Formula  Symmetry  Case  Functional  Result
AlBNP  Pmm2, no. 25  under biaxial strain of -3% in the (010) plane  HSE06  mean density of states in a window of roughly ±0.2 eV centred on E_F 0.134 states/eV per atom; ⟨σ_∥⟩ (tension positive) -7.909 GPa
TaW2MoP4  P3m1, no. 156  -  LDA  mean density of states in a window of roughly ±0.2 eV centred on E_F 0.418 states/eV per atom
Hf6NiGe2  P-62m, no. 189  uniaxial strain ∥ [0001]: +1%  r2SCAN+SOC  mean density of states in a window of roughly ±0.2 eV centred on E_F 0.844 states/eV per atom; strain energy per atom 0.443 meV per atom; uniaxial stress (tension positive) 0.814 GPa
Ga3AlAs2N2  P3m1, no. 156  -  HSE06  mean density of states in a window of roughly ±0.2 eV centred on E_F 0.050 states/eV per atom
YAgAs  P63/mmc, no. 194  -  PBEsol  mean density of states in a window of roughly ±0.2 eV centred on E_F 0.569 states/eV per atom
LaAg2GeSi  I4mm, no. 107  under biaxial strain of -1.2% in the (001) plane  r2SCAN  mean density of states in a window of roughly ±0.2 eV centred on E_F 0.230 states/eV per atom; strain energy per atom 2.817 meV per atom; ⟨σ_∥⟩ (tension positive) -1.992 GPa
SrMg2PtIn  I4mm, no. 107  -  PBEsol  mean density of states in a window of roughly ±0.2 eV centred on E_F 0.532 states/eV per atom; isotropically averaged Drude plasma energy 5.575 eV; Drude plasma frequency for light polarized in the basal plane 5.389 eV; c-axis unscreened plasma energy 5.930 eV; direction-averaged ρλ 12.19 10⁻¹⁶ Ω m²; basal-plane ρλ 12.38 10⁻¹⁶ Ω m²
Y2Ir2In  Immm, no. 71  -  WC  mean density of states in a window of roughly ±0.2 eV centred on E_F 0.686 states/eV per atom
MgLaNi2As2  P-3m1, no. 164  -  PBEsol  mean density of states in a window of roughly ±0.2 eV centred on E_F 0.505 states/eV per atom; Voigt–Reuss–Hill shear modulus 56.57 GPa; Hill-averaged Young's modulus 145.4 GPa; second-order elastic constant C11 220.8 GPa; second-order elastic constant C12 77.57 GPa; second-order elastic constant C13 71.39 GPa
AlBAsSb  Pmm2, no. 25  under biaxial strain of +1% in the (001) plane  vdW-DF-cx  mean density of states in a window of roughly ±0.2 eV centred on E_F 0.050 states/eV per atom
Zn2CdAl2  I4/mmm, no. 139  -  r2SCAN  mean density of states in a window of roughly ±0.2 eV centred on E_F 0.339 states/eV per atom; isotropically averaged Drude plasma energy 8.091 eV; Drude plasma frequency for light polarized in the basal plane 8.874 eV; direction-averaged ρλ 9.072 10⁻¹⁶ Ω m²; basal-plane ρλ 7.901 10⁻¹⁶ Ω m²; ρλ along the c-axis 12.89 10⁻¹⁶ Ω m²
sodium diselenide  Immm, no. 71  -  PBEsol  mean density of states in a window of roughly ±0.2 eV centred on E_F 0.345 states/eV per atom; average Fermi velocity 6.532 10⁵ m/s
SrPdAl3  I4mm  +1.12% shear strain between [001] and [110]  vdW-DF3-opt1  mean density of states in a window of roughly ±0.2 eV centred on E_F 0.459 states/eV per atom; strain energy per atom 0.310 meV per atom; shearing stress (τ) 0.436 GPa
Hf4AuZn  Cmmm, no. 65  -  BLYP  mean density of states in a window of roughly ±0.2 eV centred on E_F 0.637 states/eV per atom
NbNiCuIn  F-43m, no. 216  -  r2SCAN  mean density of states in a window of roughly ±0.2 eV centred on E_F 0.522 states/eV per atom; average Fermi velocity 3.895 10⁵ m/s
AlBiS2  P2/c, no. 13  -  PBEsol  mean density of states in a window of roughly ±0.2 eV centred on E_F 0.121 states/eV per atom
lithium monosilicide  P3m1, no. 156  -  LDA  mean density of states in a window of roughly ±0.2 eV centred on E_F 0.119 states/eV per atom
HfV3C2N2  P3m1, no. 156  at the lattice parameters of HfTa3C2N2  SCAN  mean density of states in a window of roughly ±0.2 eV centred on E_F 0.472 states/eV per atom; spin polarization P close to the Fermi level 34.62 %; max. atomic spin moment m_s 1.308 μB
BaRh2Sb2  I4/mmm  -  PBEsol  mean density of states in a window of roughly ±0.2 eV centred on E_F 0.722 states/eV per atom
ThCr2Si2-type SrCo2Si2  -  under biaxial strain of +1% in the (001) plane  r2SCAN+rVV10  mean density of states in a window of roughly ±0.2 eV centred on E_F 0.395 states/eV per atom; strain energy per atom 2.322 meV per atom; ⟨σ_∥⟩ (tension positive) 2.181 GPa
distrontium cuprate  Immm, no. 71  -  r2SCAN+rVV10  mean density of states in a window of roughly ±0.2 eV centred on E_F 0.114 states/eV per atom
Nb2Si  I4/mcm, no. 140  at the lattice parameters of Mo2Si  HSE06  mean density of states in a window of roughly ±0.2 eV centred on E_F 0.408 states/eV per atom
TaMo8  I4/mmm, no. 139  +1.5% [001]/[100] shear strain  r2SCAN  mean density of states in a window of roughly ±0.2 eV centred on E_F 0.483 states/eV per atom; strain energy per atom 1.030 meV per atom; shearing stress (τ) 1.477 GPa
SrIr2O6  P-31m  -  HSE06  mean density of states in a window of roughly ±0.2 eV centred on E_F 0.111 states/eV per atom; spin polarization P close to the Fermi level -100 %; max. atomic spin moment m_s 1.102 μB